{"formula": "Si-I", "case": "Au_Si-F_i, charge +1, spin 1/2, about Cs symmetry, nucleus: Si with 4 Si at 2.35 to 2.36 Å, 3.69 Å from the atom with the most spin, mean of 2 alike", "xc": "PBEsol on HSE06 geometries", "remark": "the isotropic part lacks core polarization", "isotropic hyperfine constant a(²⁹Si) [MHz]": -11.7, "anisotropic HF interaction constant b for ²⁹Si (defined by A∥ = a + 2b) [MHz]": -2.42}
{"formula": "4H-SiC", "case": "O_C-O_i, 4H polytype, charge +1, spin 1/2, on the hexagonal site of C, about Cs symmetry, nucleus: Si with 4 C at 1.86 to 1.89 Å, 2.97 Å from the atom with the most spin, mean of 2 alike", "xc": "r2SCAN on HSE06 geometries", "remark": "this charge is never the stable one; the isotropic part lacks core polarization", "isotropic hyperfine constant a(²⁹Si) [MHz]": -27.7, "anisotropic HF interaction constant b for ²⁹Si (defined by A∥ = a + 2b) [MHz]": -1.48}
{"formula": "β-Si3N4", "sg": "P63/m", "case": "B on Si's site next to C on N's site, charge -1, spin 1/2, on the N site with 3 Si at a mean 1.73 Å, about Cs symmetry, nucleus: Si with 4 N at 1.71 to 1.75 Å, 4.1 Å from the atom with the most spin, mean of 2 alike", "xc": "PBEsol on HSE06 geometries", "remark": "the isotropic part lacks core polarization", "isotropic hyperfine constant a(²⁹Si) [MHz]": -2.78, "anisotropic HF interaction constant b for ²⁹Si (defined by A∥ = a + 2b) [MHz]": -0.45}
{"formula": "alpha-quartz SiO2", "case": "Sn_Si-O_i, charge +1, spin 1/2, about C1 symmetry, nucleus: Si with 4 O at 1.58 to 1.74 Å, 2.32 Å from the atom with the most spin", "xc": "HSE06 hybrid DFT", "remark": "the isotropic part lacks core polarization", "isotropic hyperfine constant a(²⁹Si) [MHz]": 11.5, "anisotropic HF interaction constant b for ²⁹Si (defined by A∥ = a + 2b) [MHz]": -0.74}